At the DFT (PBEsol) level, Al substituting for Ti in a stack of amorphous HfO2 sandwiched between TiN(001) electrodes (site in the electrode's interface layer (interface 1), CN(N) = 5, CN(O) = 1, 8.6×10¹³ cm⁻²) (remark: one site in one model; not checked against measurements) shows a formation enthalpy at the electrode's Fermi energy, relative to fcc Al and hcp Ti metals of 1.68 eV.